Simulation summary

Ge₃O₄ [P4₂/mbc], temperature: 600 K | DFT (r2SCAN) | κ_lat 4.6 W/mK | κ_lat without phonon-isotope scattering 4.7 W/mK | lattice thermal conductivity at a crystallite size of 100 nm 3.3 W/mK | thermal diffusivity of the lattice 1.6 mm²/s | C_V 2.96 MJ/(m³ K) | heat-capacity-weighted relative anharmonic linewidth (% of phonon frequency) 4.3